{"formula": "interstitial H near the interface of nitrided SiO2 on the polar faces of 4H-SiC", "case": "4.9 Å into the 4H-SiC from interface 1, the Si face, (0001), of 4H-SiC against nitrided SiO2, bonded to 1 C + 1 Si at charge +1, bonded to 4 Si at charge -1", "xc": "TASK", "remark": "one site in one model; shallow levels aren't counted; its depth differs with its charge", "thermodynamically stable charge state with E_F at the 4H-SiC valence band maximum [e]": 1, "defect charge state with the Fermi level at the conduction band edge of 4H-SiC [e]": -1}
{"formula": "glassy InGaZnO4", "case": "O atom (bonded to 1 In and 2 Ga; to 1 In, 2 Ga and 1 Zn without the defect; 2.85 Å from the defect) at an O vacancy holding one H (charge -1; as H on metal; the missing O was bonded to 1 In, 1 Ga and 2 Zn; nearest metals Ga at 2.0 Å, In at 2.1 Å, Zn at 2.3 Å, Zn at 2.4 Å and In at 3.6 Å)", "xc": "LAK on r2SCAN geometries", "remark": "such values missed their lab check; a learned potential made the glass; it may ionize in a larger cell; metals trap two of the electrons, and in HSE06 such forms are almost never as stable as charge +1", "¹⁷O quadrupolar coupling constant C_Q [MHz]": 4.90}
{"formula": "OH-terminated amorphous SiO2 (4.1 OH nm⁻²)", "case": "band of the torsion of OH bonded to Si (one mode per cell) at the reacting site after the step O-H* + Si(nPr)(OMe)3 → O-Si(nPr)(OMe)2* + MeOH, supercell cross-section 1.5 nm²", "xc": "rev-vdW-DF2", "remark": "not checked against measurements; one small patch, and a learned potential made the glass; the product may have lower forms; less sure, as it couples to atoms that were held", "IR band intensity per simulation cell (electric field along the surface normal) [km/mol]": 0.7}
{"formula": "4H-carborundum", "case": "Ga-on-Si substitution neighboring a F-on-C substitution, 4H polytype, charge 0, Cs symmetry, local vibrational mode: the only one, mainly a stretch of Si-F, in a phonon gap", "xc": "PBEsol at r2SCAN's lattice", "remark": "its lab check passed, but had no case like this", "mode frequency (harmonic) [1/cm]": 661}
{"formula": "diamond cubic Si", "sg": "Fd-3m", "case": "Al on Si's site next to interstitial Fe, charge 0, spin 3/2, about Cs symmetry, nucleus: Al with 4 Si at 2.38 to 2.49 Å and 1 Fe at 2.46 Å, part of the defect, 2.46 Å from the atom with the most spin", "xc": "HSE06", "quadrupole coupling constant C_Q(²⁷Al) [MHz]": -10.6, "EFG asymmetry parameter η": 0.16, "Voronoi spin population of the atom [electrons]": 0.040, "l = 0 projected spin population in the atom's PAW sphere [electrons]": -0.001, "p-orbital spin population in the atom's PAW sphere [electrons]": 0.014, "d-projected spin magnetization within the atom's PAW sphere [electrons]": -0.002}
{"formula": "aqueous conversion of [Ni(C5H7O2)(OH)(H2O)3] (octahedral, triplet, ligand bound by 2 carbonyl O) to [Ni(C5H7O2)(OH)(H2O)2] (square pyramidal, triplet, ligand bound by 2 carbonyl O)", "case": "balanced by liquid water; ligand, in any protonation state: acetylacetonate", "xc": "ωB97M-V/SMD//B3LYP-D4 with no outer waters", "remark": "not checked against measurements", "standard Gibbs energy change at 25 °C [kJ mol⁻¹]": 5.7}
{"formula": "oxygen vacancy in amorphous In–Ga–Zn–O (In:Ga:Zn = 3:1:2)", "case": "site-averaged", "xc": "r2SCAN + transition-state theory", "remark": "a learned potential made the glass; not checked against measurements", "order of magnitude (log10) of the per-second rate of the vacancy's lowest-barrier move at 100 °C, charge state +2": 4.6, "order of magnitude (log10) of the per-second rate of the vacancy's lowest-barrier move at 250 °C, charge state +2": 7.0, "order of magnitude (log10) of the per-second rate of the vacancy's lowest-barrier move at 400 °C, charge state +2": 8.3}
{"formula": "cubic diamond (carbon)", "case": "nitrogen-vacancy (NV) center, charge -2, spin 1/2, about Cs symmetry, nucleus: C with 3 C at 1.48 to 1.51 Å, with the most spin, mean of 2 alike", "xc": "DD-PBE0 on HSE06 geometries", "¹³C Fermi contact term a [MHz]": 216, "dipolar ¹³C hyperfine coupling constant T (A∥ = a_iso + 2T) [MHz]": 40.9, "Voronoi spin population of the atom [electrons]": 0.384}
{"formula": "tungsten monocarbide (WC)", "sg": "P-6m2", "case": "solute Li atoms, Δμ_i ≤ 0 and vacancy E_f ≥ 0 as the only bounds on the rich limits, no limits from other compounds", "xc": "RPBE on r2SCAN geometries", "remark": "not checked against measurements", "Q_int (equilibrium, W-rich, from the most stable site) [eV]": 4.94, "Q_int (equilibrium, C-rich, from the most stable site) [eV]": 4.94}
{"formula": "polar orthorhombic HfO2 (space group 29) with cation-site Ba at 3.12% and compensating O vacancies on 1.56% of the O sublattice", "case": "(111) film under +3% biaxial strain, one quasirandom Hf31BaO63 supercell, lowest of the unconstrained polarization-reversal paths found, 32 f.u. reversed", "xc": "PBEsol", "remark": "not checked against measurements; the path passes a structure below both polar states", "ferroelectric switching barrier [meV per formula unit]": 9.8}
{"formula": "nonpolar layered hexagonal GaN in which the layers are held flat, beryllium substitutes for 12.5% of the cations and 4.17% of the nitrogen sites are left empty to compensate", "case": "zero external stress, random alloy modelled by one Ga42Be6N46 SQS", "xc": "HSE06 on r2SCAN+rVV10 geometries", "remark": "not checked against measurements", "valence band offset relative to the wurtzite phase (anion-aligned) [eV]": 0.44, "CBM offset from the wurtzite phase with alignment at the anions [eV]": 0.03}
{"formula": "N_O in free-standing monolayer SnO", "xc": "rev-vdW-DF2", "remark": "a lower bound, as the guest's own compounds aren't counted; not checked against measurements", "E_f (q = 0, Sn-rich, μ_N from N2 gas) [eV]": 1.54, "E_f (q = 0, O-rich, μ_N from N2 gas) [eV]": 4.16}
{"formula": "Al2O3 (amorphous, 7.2 surface F per nm²)", "case": "F atom (bonded to C, and to Al of the surface) of intact adsorbed CHF3, adsorbed at an areal density of 0.90/nm²", "xc": "PBEsol ΔSCF on r2SCAN+rVV10 geometries", "remark": "not checked against measurements; one small patch, and a learned potential made the glass; the surface is metastable, as it has a lower form", "F 1s core-electron binding energy shift (ΔCEBE) relative to F bound to C in an isolated CHF3 molecule [eV]": 0.27}
{"formula": "Zr-site Al in amorphous Zr41Si11N48", "case": "site-averaged", "xc": "r²SCAN", "remark": "not checked against measurements; a learned potential made the glass", "substitutional formation energy referenced to bulk Al and bulk Zr [eV]": 1.27}
{"formula": "baddeleyite-type hafnium(IV) oxide", "case": "Ni-on-Hf substitution, Δμ_i = 0 for all elements, relative to the elemental phases", "xc": "r2SCAN with HSE06 band edges", "remark": "not checked against measurements", "E_form (E_F at midgap) [eV]": 8.40, "favored charge state for the Fermi level at the gap center [e]": -2}
{"formula": "Heusler LuCu2In", "sg": "Fm-3m", "case": "r2SCAN structure", "xc": "r2SCAN+SOC + Boltzmann transport with a constant mean free path", "remark": "not checked against measurements", "orbital MR (B ⊥ I, Bλ = 100 T nm, three-axis average) [%]": 1.3, "orbital MR (B ⊥ I, Bλ = 1000 T nm, three-axis average) [%]": 47, "longitudinal orbital MR ratio [ρ(B) − ρ(0)]/ρ(0) at Bℓ = 100 T nm, three-axis mean [%]": 0.79, "longitudinal orbital MR ratio [ρ(B) − ρ(0)]/ρ(0) at Bℓ = 1000 T nm, three-axis mean [%]": 14}